First-principles data

Within r²SCAN, the orthorhombic MgSi2B12 (101) surface (No. 62) (top layer B, then SiB3, from the bulk band edges) is found to have an ionization potential (IP) of 5.07 eV.

The (001) surface of Cs3HgCl5 (Pnma) (ending in Cl over Cs, from the bulk band edges) was studied in r²SCAN+rVV10, where its ionization potential (IP) equals 6.50 eV.

the tetragonal Sr4Bi2O (001) surface (No. 139) (top layer Sr, then Bi, from the bulk band edges) was studied in HSE06, where its ionization potential (IP) equals 3.87 eV.

The (100) surface of Ba2MgTeO6 (Fm-3m) (ending in MgTeO4 over O, from the bulk band edges) was studied in r²SCAN, where its ionization potential (IP) equals 6.40 eV.

the monoclinic Cu2Al2TeSe3 (20-1) surface (No. 5) (top layer Cu, then Se, from the bulk band edges) was studied in r²SCAN, where its ionization potential (IP) equals 5.13 eV.

Within HSE06, the monoclinic BiAl(BO3)2 (10-1) surface (No. 5) (top layer O, then O and O, from the bulk band edges) is found to have an ionization potential (IP) of 9.24 eV.

Within r²SCAN+rVV10, the B1 sodium bromide (110) surface (top layer NaBr, then NaBr, from the bulk band edges) is found to have an ionization potential (IP) of 6.63 eV.

Within r²SCAN+U+rVV10, the (100) facet of monoclinic cesium hexachlorotitanate(III) (Cs3TiCl6) (No. 15) (top layer a half-occupied layer of TiCl2, then Cl, from the bulk band edges) is found to have an ionization potential (IP) of 5.02 eV.